Calculated properties

Within r²SCAN, Li3Zr2NbIrPt2Ga3 (Imm2) is found to have a formation energy per atom of -0.82 eV/atom.